Computed values

r2SCAN+rVV10 predicts that orthorhombic Y3Sb2P [Immm, no. 71] (remark: doubtful: it includes the strain energy of another functional's geometry) has a mixing enthalpy with respect to Fm-3m YSb and Fm-3m YP of 52.51 meV/atom.